crystal; symmetry; system; theory; remark; result
bulk InAs (F-43m) in which Zn substitutes for 6.25% of the In (N_Zn = 1.1×10²¹ cm⁻³); -; neutral dopants in a periodic supercell, lattice constants fixed at the undoped r2SCAN+rVV10 values, without SOC; r2SCAN; not checked against measurements; number of free holes per dopant 1
(2×2)-O_fcc/Ir(111) at θ_O = 0.25; -; "C atom (in CH3; bonded to 3 H, and to O of the surface) of reacted AlMe2(OiPr) (split into C4H10AlO (on Ir and O) and CH3 (on O)), adsorbate coverage of 0.98 per nm²"; PBEsol ΔSCF on r2SCAN+rVV10 geometries; "its lab check passed, but had no case like this; other products may be lower"; core-level C 1s binding energy (from the Fermi level, calibrated to one measured line) 285.50 eV
Hf₂SnC MAX phase; -; r2SCAN-relaxed structure; LAK; -; mean Fermi velocity 8.27 ×10⁵ m/s
amorphous mixed oxide of indium, gallium and zinc in the atomic proportions 4:1:1; -; "Ga atom (bonded to 4 O; 3.08 Å from the defect) at interstitial H (charge -1; as a hydroxyl; nearest metals Zn at 2.5 Å, In at 2.8 Å, In at 2.8 Å, Ga at 3.0 Å and Ga at 3.1 Å)"; r2SCAN; "not checked against measurements; a learned potential made the glass; it may ionize in a larger cell; metals trap two of the electrons, and in HSE06 such forms are almost never as stable as charge +1; without the cell's charged background, about 0.2 eV higher per unit of positive charge; with the core hole its sign may differ"; "initial-state Ga 1s binding-energy shift (relative to its element's mean in the defect-free film) -0.30 eV; initial-state Ga 1s binding-energy shift (relative to the same atom without the defect) -0.14 eV"
N-doped Pca2₁ ZrO₂ with N substituting on 3.12% of the anion sublattice and compensating O vacancies on 1.56% of O sites; -; (001) layer strained -2% along both in-plane axes, Zr₃₂O₆₁N₂ cell, single ferroelectric domain, long axis labeled 1, polarized along axis 3 relative to the fluorite structure; PBEsol; not checked against measurements; "piezoelectric constant e31 -0.50 C/m²; piezoelectric constant e32 -1.68 C/m²; piezoelectric constant e15 0.01 C/m²; piezoelectric constant e24 0.87 C/m²"
the gas-phase dissociative ionization e⁻ + SnH3F → SnH3 + F⁺ + 2 e⁻; -; -; r2SCAN-D4//ωB97X-D3(BJ); not checked against measurements; thermochemical threshold energy at 0 K 22.49 eV
GaAs (F-43m) with Te on 3.7% of the As sites (8.1×10²⁰ cm⁻³); -; periodic array of neutral dopants, at the undoped r2SCAN lattice, no spin-orbit coupling; HSE06 on r2SCAN geometries; not checked against measurements; "shift of the valence band edge on doping (aligned at the host's cores) -0.068 eV; spectral weight kept by the valence band edge 99 %; share of the valence band edge on Te 3.2 %; shift of the conduction band edge on doping (aligned at the host's cores) -0.068 eV; spectral weight kept by the conduction band edge 98 %; share of the conduction band edge on Te 0.9 %"
LuNi4P2; P42/mnm; r2SCAN structure; r2SCAN+SOC + Boltzmann transport with a constant relaxation time; the same calculation in r2SCAN missed its lab check on Hall coefficients for a constant mean free path; "ordinary weak-field Hall coefficient at 295 K (negative if electron-like) (field along a) 4.34 ×10⁻¹⁰ m³/C; ordinary weak-field Hall coefficient at 295 K (negative if electron-like) (field along c) 9.80 ×10⁻¹⁰ m³/C; ordinary weak-field Hall coefficient at 295 K (negative if electron-like) (averaged over directions) 6.16 ×10⁻¹⁰ m³/C"
amorphous In-Ga-Zn oxide (In:Ga:Zn = 2:1:1); -; "In atom (bonded to 6 O; 3.48 Å from the defect) at interstitial H (charge -1; as H on metal; nearest metals Zn at 1.7 Å, In at 2.0 Å, Ga at 2.7 Å, In at 3.2 Å and In at 3.3 Å)"; LAK on r2SCAN geometries; "such values missed their lab check, which had only other elements; a learned potential made the glass; usually not the lowest form at this charge"; quadrupole coupling C_Q of ¹¹⁵In 99 MHz
gas-phase reaction WF6 → WF5 + F; -; -; PBE0-D3(BJ); -; "bond dissociation enthalpy at 298 K 481.4 kJ/mol; reaction entropy at 298 K and 1 bar 179 J/(mol K)"
a free-standing (-101) film of 8 cation layers cut from monoclinic (P21/c) Hf0.5Zr0.5O2; -; Hf and Zr in alternate planes, with 3 × (O replaced by 2 F) on each face per 35 Å² cell; r2SCAN+rVV10; "not checked against measurements; the k-mesh can miss a band edge"; "ionisation energy (mean of both faces) 8.50 eV; electron affinity (mean of both faces) 4.06 eV; calculated band gap (counting any surface states) 4.43 eV"
single Ni atom on freestanding monolayer 1H-MoS₂ with a V_Mo defect; -; -; rev-vdW-DF2 on r2SCAN+rVV10 geometries; "not checked against measurements; leaving the opening costs more"; barrier to pass through the sheet from where it lands 0.13 eV
cluster of 6 Nb atoms on a MoS₂ monolayer; -; lowest total energy among the structures sampled, no cluster-surface reaction; PBEsol; "the same calculation in r2SCAN+rVV10 missed its lab check; rests on an intact structure that is metastable against reacting with the surface"; "energy to detach one atom as an isolated adatom 3.47 eV; energy to split into adsorbed clusters of 4 and 2 atoms 3.69 eV; energy to split into adsorbed clusters of 3 and 3 atoms 3.24 eV"
superlattice of alternating (111) layers of perovskite SrTiO₃ and CaTiO₃; -; alternating 3 and 1 cation planes, zero stress; r2SCAN+rVV10; not checked against measurements; energy relative to 0.75 perovskite SrTiO3 + 0.25 perovskite CaTiO3 53.5 meV per formula unit
Cu; Fm3̄m; substitutional Si-P pair (both on Cu sites), 108-site supercell, pair separation 3.70 Å, lattice-site separation 3.57 Å, 4 common host neighbors; r2SCAN; -; "shortest P-Cu distance 2.49 Å; displacement of P off the lattice site 0.08 Å"
SiC; P63mc; Al on Si's site at the stacking fault (4,1) on (0001), 4H polytype, Zhdanov numbers counted towards the Si face, charge -1; PBEsol on rescaled r2SCAN geometries (VASP); "not checked against measurements; uncertain by about 0.005 eV from the potential step across the fault"; "segregation energy (on the site nearest the fault plane, negative if bound, from the bulk's hexagonal site, from the side of the polar fault on which the guest's energy is lower) 0.018 eV; segregation energy (on the lowest site near the fault, negative if bound, from the bulk's hexagonal site, from the side of the polar fault on which the guest's energy is lower) -0.062 eV"